Computed values

## 2H-MoS$_2$ [P6$_3$/mmc], H$_{i}$ defect, 2H polytype, at the measured lattice, charge -1
DFT (r2SCAN) results
remark: such values missed their lab check, which had only other elements
initial-state S 2p binding-energy shift from the perfect crystal (mean over 2 atoms 3.6 Å from the defect's centre): -0.36 eV
initial-state S 2p binding-energy shift from the perfect crystal (one atom 3.7 Å from the defect's centre): -0.15 eV
initial-state Mo 3d binding-energy shift from the perfect crystal (one atom 3.8 Å from the defect's centre): -0.16 eV
initial-state Mo 3d binding-energy shift from the perfect crystal (mean over 2 atoms 4.1 Å from the defect's centre): -0.16 eV
initial-state Mo 3d binding-energy shift from the perfect crystal (one atom 4.2 Å from the defect's centre): -0.96 eV
initial-state S 2p binding-energy shift from the perfect crystal (one atom 4.4 Å from the defect's centre): -0.44 eV